Q: What does LDA on r2SCAN+rVV10 geometries give for Pmn21-HfO$_{2}$ (polar orthorhombic) as a freestanding (101) slab 2 cation layers thick (Miller indices based on a 3.4 × 5.1 × 3.8 Å unit cell, unpassivated, surfaces named according to the polarization before relaxation) (remark: not checked against measurements)?
A: The energy of the parent bulk crystal relative to the bulk monoclinic (P21/c) phase is 101.0 meV per cation.